Calculated properties

| formula | system | theory | remark | net magnetic moment per dopant [Bohr magnetons] | local magnetic moment of Ce [Bohr magnetons] | spin moment on the atoms adjacent to Ce [Bohr magnetons] |
|---|---|---|---|---|---|---|
| MgZnO$_2$:Ce (space group Pmc2₁) with Ce substituting 12.5% of Zn, [Ce_Zn] = 2.6×10²¹ cm⁻³ | ordered alloy supercell, periodic charge-neutral doping, pristine r2SCAN lattice constants, SOC not included | r2SCAN | not checked against measurements; dopant states pin the Fermi level, so the carrier count is an estimate | 1.15 | 0.94 | -0.04 |